[r²SCAN] tetragonal Au7CuAl2 intermetallic in I4/mmm, neutral Cu on the Al site (Cu_Al), 30 atoms per supercell: density of electronic states g(E) within roughly 0.4 eV on either side of the Fermi level = 0.300 states/eV per atom